Computed values

rhombohedral CaPtO₃ in R-3 was studied in r2SCAN+U, where its net magnetic moment μ equals 0.00 Bohr magnetons per atom.
Within r2SCAN+U, trigonal VReBr₆ in P31m is found to have a net magnetic moment μ of 0.00 Bohr magnetons per atom.
Within r²SCAN, orthorhombic Rb₂NaFe₃O₆ in I2₁2₁2₁ is found to have a net magnetic moment μ of 0.00 Bohr magnetons per atom.
tetragonal TaW₄Sb₄ in I4/m was studied in r²SCAN, where its net magnetic moment μ equals 0.00 Bohr magnetons per atom.
tetragonal KF₃ in I4/mcm was studied in r2SCAN+rVV10, where its net magnetic moment μ equals 0.00 Bohr magnetons per atom.
KCaScS3 in P21/m was studied in r2SCAN+rVV10, where its net magnetic moment μ equals 0.00 Bohr magnetons per atom.
Na4P2S6 in C2/m was studied in r2SCAN+rVV10, where its net magnetic moment μ equals 0.00 Bohr magnetons per atom.
Y7Te8I5 in Imm2 was studied in r2SCAN+rVV10, where its net magnetic moment μ equals 0.00 Bohr magnetons per atom.